Computed values

Calculations on Ga4Sc5 (space group C2/m) with r²SCAN yield a shear modulus of 50.9 GPa, a Young's modulus of 126 GPa, a transverse contraction ratio of 0.23, a crystal density of 4.57 g/cm³, a bulk modulus under hydrostatic loading of 78.3 GPa and a universal anisotropy of 0.70.